Relaxed structures from a DFT study of MeCp adsorbed on Hf/N-terminated HfN(100)

They can include metastable forms and reference structures, such as a clean host or a free molecule. Learned potentials proposed many of the starting structures, and made any amorphous part.

A slab (C6H7Hf40N40), relaxed in rev-vdW-DF2 with the first 40 atoms held:
93
Lattice="10.1277 0 0 0 10.1277 0 0 0 25" pbc="T T F"
N 0.01 0 6
Hf 5.074 0 6
N 3.048 1.013 6
Hf 8.112 1.013 6
Hf 1.023 2.026 6
N 6.087 2.026 6
Hf 4.061 3.038 6
N 9.125 3.038 6
N 2.035 4.051 6
Hf 7.099 4.051 6
Hf 0.01 5.064 6
N 5.074 5.064 6
Hf 3.048 6.077 6
N 8.112 6.077 6
N 1.023 7.089 6
Hf 6.087 7.089 6
N 4.061 8.102 6
Hf 9.125 8.102 6
Hf 2.035 9.115 6
N 7.099 9.115 6
Hf 0.01 0 8.265
N 5.074 0 8.265
Hf 3.048 1.013 8.265
N 8.112 1.013 8.265
N 1.023 2.026 8.265
Hf 6.087 2.026 8.265
N 4.061 3.038 8.265
Hf 9.125 3.038 8.265
Hf 2.035 4.051 8.265
N 7.099 4.051 8.265
N 0.01 5.064 8.265
Hf 5.074 5.064 8.265
N 3.048 6.077 8.265
Hf 8.112 6.077 8.265
Hf 1.023 7.089 8.265
N 6.087 7.089 8.265
Hf 4.061 8.102 8.265
N 9.125 8.102 8.265
N 2.035 9.115 8.265
Hf 7.099 9.115 8.265
Hf 5.076 0.009 10.529
Hf 8.121 1.01 10.527
Hf 1.043 2.057 10.526
Hf 4.028 3.063 10.531
Hf 7.093 4.054 10.528
Hf 0.044 5.045 10.526
N 5.075 5.066 10.548
Hf 3.034 6.04 10.532
Hf 6.076 7.087 10.533
Hf 9.123 8.096 10.528
Hf 2.035 9.114 10.525
N 7.098 9.112 10.542
N 0.019 0.008 10.563
N 3.05 1.014 10.558
N 6.079 2.033 10.56
N 9.123 3.039 10.559
N 2.034 4.05 10.621
N 8.121 6.071 10.562
N 1.023 7.088 10.56
N 4.054 8.095 10.561
Hf 3.048 1.028 12.708
Hf 6.099 2.012 12.703
Hf 9.136 3.038 12.703
Hf 5.053 5.06 12.718
Hf 8.099 6.089 12.704
Hf 1.03 7.075 12.709
Hf 4.069 8.121 12.704
Hf 7.1 9.119 12.704
Hf 0.001 10.111 12.708
N 1.02 2.025 12.779
N 4.06 3.038 12.778
N 7.103 4.052 12.844
N 0.009 5.066 12.778
N 3.048 6.075 12.778
N 6.084 7.088 12.85
N 2.036 9.115 12.85
N 5.07 0.005 12.857
N 8.117 1.017 12.854
N 9.13 8.097 12.854
Hf 2.023 4.045 13.304
H 5.282 4.21 15.14
H 4.685 5.929 15.131
C 2.73 3.07 15.534
C 3.154 4.435 15.489
C 1.969 5.237 15.529
H 0.697 2.146 15.638
H 3.396 2.207 15.573
C 1.314 3.042 15.616
C 0.846 4.372 15.611
H 9.932 4.685 15.634
C 4.561 4.926 15.589
H 1.948 6.327 15.572
H 4.895 5.046 16.635

A slab (C6H7Hf40N40), relaxed in rev-vdW-DF2 with the first 40 atoms held:
93
Lattice="10.1277 0 0 0 10.1277 0 0 0 25" pbc="T T F"
N 0.01 0 6
Hf 5.074 0 6
N 3.048 1.013 6
Hf 8.112 1.013 6
Hf 1.023 2.026 6
N 6.087 2.026 6
Hf 4.061 3.038 6
N 9.125 3.038 6
N 2.035 4.051 6
Hf 7.099 4.051 6
Hf 0.01 5.064 6
N 5.074 5.064 6
Hf 3.048 6.077 6
N 8.112 6.077 6
N 1.023 7.089 6
Hf 6.087 7.089 6
N 4.061 8.102 6
Hf 9.125 8.102 6
Hf 2.035 9.115 6
N 7.099 9.115 6
Hf 0.01 0 8.265
N 5.074 0 8.265
Hf 3.048 1.013 8.265
N 8.112 1.013 8.265
N 1.023 2.026 8.265
Hf 6.087 2.026 8.265
N 4.061 3.038 8.265
Hf 9.125 3.038 8.265
Hf 2.035 4.051 8.265
N 7.099 4.051 8.265
N 0.01 5.064 8.265
Hf 5.074 5.064 8.265
N 3.048 6.077 8.265
Hf 8.112 6.077 8.265
Hf 1.023 7.089 8.265
N 6.087 7.089 8.265
Hf 4.061 8.102 8.265
N 9.125 8.102 8.265
N 2.035 9.115 8.265
Hf 7.099 9.115 8.265
Hf 5.077 -0.001 10.535
Hf 8.111 1.007 10.533
Hf 1.02 2.023 10.535
Hf 4.06 3.039 10.534
Hf 7.099 4.054 10.534
Hf 0.011 5.068 10.533
Hf 3.046 6.077 10.535
Hf 6.092 7.09 10.535
Hf 9.125 8.104 10.483
Hf 2.028 9.117 10.53
N 3.045 1.01 10.558
N 6.09 2.024 10.56
N 9.124 3.039 10.566
N 2.032 4.052 10.56
N 5.075 5.067 10.559
N 8.115 6.079 10.569
N 1.021 7.092 10.575
N 4.06 8.102 10.564
N 7.103 9.114 10.569
N 0.007 10.127 10.576
N 9.137 8.105 12.645
Hf 3.042 1.016 12.713
Hf 6.083 2.02 12.716
Hf 9.124 3.041 12.718
Hf 2.038 4.057 12.716
Hf 5.08 5.063 12.716
Hf 4.061 8.103 12.715
N 8.108 1.023 12.83
N 0.009 5.056 12.834
Hf 8.122 6.103 12.753
Hf 0.993 7.098 12.763
N 6.08 7.089 12.84
N 2.042 9.116 12.814
Hf 7.124 9.101 12.76
Hf 10.12 10.103 12.774
N 1.018 2.022 12.861
N 4.06 3.039 12.856
N 7.099 4.055 12.858
N 3.043 6.079 12.861
N 5.075 10.125 12.861
C 8.118 8.633 15.326
C 9.888 7.17 15.448
C 8.469 7.26 15.354
C 9.326 9.393 15.405
H 7.765 6.428 15.476
C 0.29 8.488 15.52
H 7.106 9.036 15.464
H 9.38 0.339 15.605
H 0.324 6.253 15.631
H 2.438 8.149 15.603
H 1.963 9.861 15.633
C 1.675 8.854 15.972
H 1.728 8.846 17.073

A slab (C6H7Hf40N40), relaxed in rev-vdW-DF2 with the first 40 atoms held:
93
Lattice="10.1277 0 0 0 10.1277 0 0 0 25" pbc="T T F"
N 0.01 0 6
Hf 5.074 0 6
N 3.048 1.013 6
Hf 8.112 1.013 6
Hf 1.023 2.026 6
N 6.087 2.026 6
Hf 4.061 3.038 6
N 9.125 3.038 6
N 2.035 4.051 6
Hf 7.099 4.051 6
Hf 0.01 5.064 6
N 5.074 5.064 6
Hf 3.048 6.077 6
N 8.112 6.077 6
N 1.023 7.089 6
Hf 6.087 7.089 6
N 4.061 8.102 6
Hf 9.125 8.102 6
Hf 2.035 9.115 6
N 7.099 9.115 6
Hf 0.01 0 8.265
N 5.074 0 8.265
Hf 3.048 1.013 8.265
N 8.112 1.013 8.265
N 1.023 2.026 8.265
Hf 6.087 2.026 8.265
N 4.061 3.038 8.265
Hf 9.125 3.038 8.265
Hf 2.035 4.051 8.265
N 7.099 4.051 8.265
N 0.01 5.064 8.265
Hf 5.074 5.064 8.265
N 3.048 6.077 8.265
Hf 8.112 6.077 8.265
Hf 1.023 7.089 8.265
N 6.087 7.089 8.265
Hf 4.061 8.102 8.265
N 9.125 8.102 8.265
N 2.035 9.115 8.265
Hf 7.099 9.115 8.265
Hf 5.075 0.004 10.533
Hf 8.111 1.013 10.534
Hf 1.028 2.026 10.535
Hf 4.06 3.042 10.483
Hf 7.092 4.054 10.531
Hf 0.013 5.063 10.535
Hf 3.047 6.07 10.533
Hf 6.084 7.085 10.535
Hf 9.124 8.102 10.534
Hf 2.035 9.117 10.533
N 0.012 0.004 10.559
N 3.051 1.016 10.57
N 6.085 2.029 10.573
N 9.123 3.038 10.563
N 2.038 4.05 10.57
N 5.071 5.063 10.578
N 8.109 6.074 10.559
N 1.026 7.088 10.56
N 4.06 8.102 10.567
N 7.096 9.116 10.56
N 4.071 3.037 12.646
Hf 9.123 3.039 12.714
Hf 8.106 6.081 12.714
Hf 1.019 7.084 12.715
Hf 4.059 8.105 12.719
Hf 7.101 9.122 12.716
Hf 0.016 10.126 12.715
Hf 3.059 1.04 12.753
N 1.014 2.025 12.836
Hf 6.057 2.033 12.756
Hf 2.061 4.036 12.764
N 7.106 4.052 12.817
Hf 5.056 5.036 12.782
N 3.045 6.088 12.829
N 5.073 10.119 12.834
N 8.107 1.017 12.86
N 0.012 5.062 12.861
N 6.082 7.086 12.858
N 9.124 8.103 12.856
N 2.035 9.118 12.857
C 3.094 3.735 15.315
C 3.231 2.324 15.369
C 4.407 4.304 15.379
H 2.407 1.613 15.479
C 4.618 2.021 15.464
C 5.348 3.239 15.507
H 2.162 4.293 15.457
H 7.252 4.276 15.527
H 5.04 1.029 15.633
H 4.622 5.353 15.607
H 7.39 2.51 15.686
C 6.774 3.383 15.958
H 6.818 3.478 17.057

A slab (C6H7Hf40N40), relaxed in rev-vdW-DF2 with the first 40 atoms held:
93
Lattice="10.1277 0 0 0 10.1277 0 0 0 25" pbc="T T F"
N 0.01 0 6
Hf 5.074 0 6
N 3.048 1.013 6
Hf 8.112 1.013 6
Hf 1.023 2.026 6
N 6.087 2.026 6
Hf 4.061 3.038 6
N 9.125 3.038 6
N 2.035 4.051 6
Hf 7.099 4.051 6
Hf 0.01 5.064 6
N 5.074 5.064 6
Hf 3.048 6.077 6
N 8.112 6.077 6
N 1.023 7.089 6
Hf 6.087 7.089 6
N 4.061 8.102 6
Hf 9.125 8.102 6
Hf 2.035 9.115 6
N 7.099 9.115 6
Hf 0.01 0 8.265
N 5.074 0 8.265
Hf 3.048 1.013 8.265
N 8.112 1.013 8.265
N 1.023 2.026 8.265
Hf 6.087 2.026 8.265
N 4.061 3.038 8.265
Hf 9.125 3.038 8.265
Hf 2.035 4.051 8.265
N 7.099 4.051 8.265
N 0.01 5.064 8.265
Hf 5.074 5.064 8.265
N 3.048 6.077 8.265
Hf 8.112 6.077 8.265
Hf 1.023 7.089 8.265
N 6.087 7.089 8.265
Hf 4.061 8.102 8.265
N 9.125 8.102 8.265
N 2.035 9.115 8.265
Hf 7.099 9.115 8.265
Hf 5.075 -0.001 10.534
Hf 8.11 1.008 10.534
Hf 1.022 2.024 10.533
Hf 4.061 3.037 10.535
Hf 7.101 4.055 10.534
Hf 0.012 5.071 10.532
Hf 3.044 6.078 10.535
Hf 6.093 7.086 10.533
Hf 9.127 8.097 10.483
Hf 2.03 9.112 10.532
N 3.046 1.008 10.555
N 6.09 2.024 10.559
N 9.125 3.04 10.566
N 2.032 4.053 10.561
N 5.075 5.066 10.562
N 8.116 6.077 10.572
N 1.022 7.091 10.578
N 4.061 8.101 10.565
N 7.103 9.111 10.57
N 0.008 10.125 10.572
N 9.131 8.111 12.647
Hf 3.041 1.012 12.709
Hf 6.084 2.015 12.716
Hf 9.124 3.037 12.717
Hf 2.04 4.055 12.716
Hf 5.082 5.059 12.718
Hf 4.064 8.101 12.716
N 8.109 1.02 12.837
N 0.014 5.051 12.824
Hf 8.124 6.106 12.767
Hf 0.992 7.101 12.787
N 6.078 7.086 12.835
N 2.043 9.115 12.819
Hf 7.126 9.102 12.75
Hf 10.119 10.103 12.754
N 1.021 2.019 12.858
N 4.062 3.038 12.856
N 7.104 4.053 12.858
N 3.043 6.076 12.857
N 5.074 10.123 12.861
C 8.86 6.893 15.312
C 0.095 7.334 15.36
C 8.03 8.04 15.384
H 8.535 5.855 15.45
H 6.943 8.028 15.491
C 0.096 8.756 15.496
H 2.212 9.231 15.507
C 8.87 9.184 15.475
H 8.533 0.08 15.647
H 0.949 6.691 15.6
H 1.153 0.524 15.68
C 1.267 9.587 15.945
H 1.369 9.539 17.043

A slab (C6H7Hf40N40), relaxed in rev-vdW-DF2 with the first 40 atoms held:
93
Lattice="10.1277 0 0 0 10.1277 0 0 0 25" pbc="T T F"
N 0.01 0 6
Hf 5.074 0 6
N 3.048 1.013 6
Hf 8.112 1.013 6
Hf 1.023 2.026 6
N 6.087 2.026 6
Hf 4.061 3.038 6
N 9.125 3.038 6
N 2.035 4.051 6
Hf 7.099 4.051 6
Hf 0.01 5.064 6
N 5.074 5.064 6
Hf 3.048 6.077 6
N 8.112 6.077 6
N 1.023 7.089 6
Hf 6.087 7.089 6
N 4.061 8.102 6
Hf 9.125 8.102 6
Hf 2.035 9.115 6
N 7.099 9.115 6
Hf 0.01 0 8.265
N 5.074 0 8.265
Hf 3.048 1.013 8.265
N 8.112 1.013 8.265
N 1.023 2.026 8.265
Hf 6.087 2.026 8.265
N 4.061 3.038 8.265
Hf 9.125 3.038 8.265
Hf 2.035 4.051 8.265
N 7.099 4.051 8.265
N 0.01 5.064 8.265
Hf 5.074 5.064 8.265
N 3.048 6.077 8.265
Hf 8.112 6.077 8.265
Hf 1.023 7.089 8.265
N 6.087 7.089 8.265
Hf 4.061 8.102 8.265
N 9.125 8.102 8.265
N 2.035 9.115 8.265
Hf 7.099 9.115 8.265
Hf 5.072 0 10.535
Hf 8.117 1.012 10.535
Hf 1.022 2.026 10.483
Hf 4.054 3.04 10.531
Hf 7.102 4.05 10.535
Hf 0.008 5.058 10.533
Hf 3.046 6.073 10.535
Hf 6.085 7.089 10.534
Hf 9.125 8.105 10.534
Hf 2.037 9.119 10.533
N 0.013 0.002 10.57
N 3.047 1.015 10.575
N 6.085 2.025 10.564
N 9.128 3.036 10.569
N 2.033 4.049 10.577
N 5.071 5.06 10.558
N 8.115 6.075 10.56
N 1.022 7.09 10.566
N 4.057 8.103 10.56
N 7.101 9.118 10.559
N 1.035 2.028 12.645
Hf 6.086 2.026 12.715
Hf 5.067 5.066 12.713
Hf 8.108 6.07 12.716
Hf 1.022 7.091 12.718
Hf 4.063 8.108 12.716
Hf 7.105 9.113 12.716
Hf 0.02 0.027 12.756
Hf 3.019 1.021 12.764
N 8.105 1.012 12.84
N 4.067 3.039 12.814
Hf 9.149 3.024 12.758
Hf 2.017 4.025 12.773
N 0.006 5.073 12.832
N 2.035 9.105 12.832
N 5.068 0.002 12.862
N 7.1 4.048 12.861
N 3.044 6.072 12.86
N 6.086 7.089 12.856
N 9.125 8.106 12.858
C 0.365 1.154 15.346
C 0.023 2.53 15.329
C 1.784 1.058 15.44
C 1.234 3.284 15.412
H 9.784 0.327 15.47
C 2.322 2.371 15.52
H 9.141 2.938 15.466
H 2.344 0.137 15.617
H 4.051 3.684 15.572
H 1.293 4.356 15.616
H 4.448 1.954 15.669
C 3.711 2.716 15.973
H 3.745 2.782 17.074
